First-principles data

m-zirconia, ε_biax = -0.75% in the (010) plane; LDA (remark: doubtful); mean electron effective mass 1.24 electron masses
GeSi2N4 (space group Imma); GFN1-xTB (tight binding); mean electron effective mass 0.35 electron masses
KAuS5 (space group Ibam); PBEsol (remark: doubtful: the differences between the cells may be largely numerical noise or rounding); mean electron effective mass 0.84 electron masses
SnGe6SeTe6 (space group Cm), +3% uniaxial strain along [100]; PBEsol; mean electron effective mass 0.24 electron masses
TaNb2AsO10 (space group Pm), at the lattice parameters of TaNb2VO10; r2SCAN; mean electron effective mass 1.16 electron masses
CuInSi2O6 (space group C2/c); PBEsol; mean electron effective mass 0.77 electron masses
ordered In0.25Ga0.25Al0.5N (space group P-6m2); PBE+D3(BJ)-ATM; mean electron effective mass 0.17 electron masses
ordered In0.25Sc0.375Al0.375N (space group Pm); PBEsol; mean electron effective mass 0.28 electron masses
ordered In0.5Ga0.5N (space group P3m1); LDA; mean electron effective mass 0.07 electron masses
Ga2SeS (space group P63mc), -2% uniaxial strain along [1-100]; PBEsol+D3; mean electron effective mass 0.41 electron masses
AlInGa2S6 (space group R3), +1.8% shear strain between [0001] and [1-100]; PBEsol; mean electron effective mass 0.11 electron masses
ordered AlTa0.5Nb0.5N2O (space group P1), +2% biaxial strain parallel to (001), zero out-of-plane strain; PBE; mean electron effective mass 2.79 electron masses
Bi3SbS3Te3, atomically thin sheet, strained +1% along both in-plane axes; PBE; mean electron effective mass 0.11 electron masses
Janus SnSSe (space group P3m1); PBE+D3(BJ); mean electron effective mass 0.32 electron masses
LaYSc2O6 (space group P-3m1); RPBE; mean electron effective mass 0.98 electron masses
ordered In0.2Ga0.4Al0.4As (space group I-4m2), ε_biax = +1% in the (001) plane; PBEsol; mean electron effective mass 0.04 electron masses
RbLuS2 (space group R-3m), at the lattice parameters of CsLuS2; revPBE+D3(BJ); mean electron effective mass 0.53 electron masses
NaO3Cl (space group P21/m); PBEsol; mean electron effective mass 2.41 electron masses
BiBr3 (space group P6322), -3% biaxial strain in the (0001) plane; r²SCAN+D3(BJ) (remark: doubtful: the result may have an error that comes from the set-up or the analysis); mean electron effective mass 0.65 electron masses
ordered Mg0.125Zn0.875S0.75Se0.25 (space group P3m1); PBEsol; mean electron effective mass 0.16 electron masses
ordered LiTa0.5Nb0.5O3 (space group R3); TPSS (remark: doubtful); mean electron effective mass 1.38 electron masses
trigonal tellurium (space group P3121), +2% biaxial strain parallel to (0001), zero out-of-plane strain; WC (remark: doubtful: the gap is so narrow that the bands may be inverted); mean electron effective mass 0.06 electron masses [measured: unstrained Te (P3121): electron mass 0.08 m_e]
ordered Sn0.5Ge0.5Si2N4 (space group Pm), +2.4% [100] uniaxial strain; GFN1-xTB (tight binding); mean electron effective mass 1.41 electron masses
Sr3HfSn2O9 (space group P4/mmm); PBE; mean electron effective mass 0.26 electron masses